At the r2SCAN+D3(BJ) level, TiSn$_2$NbSe$_8$ (P3m1) shows an atomic volume of 24.2 Å3/atom. According to SevenNet-0 (machine-learned potential), Ga$_2$GeO$_5$ (C2/c) has an atomic volume of 11.6 Å3/atom. According to vdW-DF2, vacancy-ordered double perovskite Rb2PtCl6 (Fm-3m) (+0.5% biaxial strain in the (001) plane) has a strain-induced change in total energy of 0.109 meV per atom and a direction-averaged in-plane stress σ$_{ip}$ (positive for tension) of 0.110 GPa. According to PBEsol, MnAl$_2$Ge (Cmcm) has an enthalpy of formation of -0.18 eV per atom.